* trigonal HfZr$_{2}$Se$_{3}$Te$_{3}$ (P3m1), neutral Te vacancy (V$_{\mathrm{Te}}$) (site 2 of 3), 36 atoms per supercell, pure elements as reference: r2SCAN+D3(BJ) defect formation energy 3.17 eV